Simulation summary

We ran one-shot HSE06 on r2SCAN+rVV10 orbitals and geometries on a free-standing Hf0.5Zr0.5O2 slab (parent phase: tetragonal P42/nmc, orientation: (101), cation layers: 6) (indexed on a 3.6 × 3.6 × 5.2 Å cell, Hf and Zr in alternate planes, bare, doped with 1 Sr for Hf and 1 O vacancy per 45 Å² cell, dopants in the second cation layer) (remark: not checked against measurements; the doped film is only metastable) and found that its E_sol vs. SrO (rock salt, consumed) and HfO2 (monoclinic, released) is -1.005 eV per Sr.